[r2SCAN+rVV10] bare Mo(110), surface Mo atom (bonded to 10 Mo, and to C and W of the adsorbate; level with the adsorbate-free surface's top heavy atom) beside the adsorbed product of the step W(CO)6 → W(CO)5* + CO*, coverage 0.89 per nm² (remark: the product may have lower forms): smallest bond length d(Mo–Mo) = 2.61 Å, max. Mo-Mo bond distance = 3.40 Å, length of the Mo-C bond to the adsorbed species = 2.25 Å, length of the Mo-W bond to the adsorbed species = 2.74 Å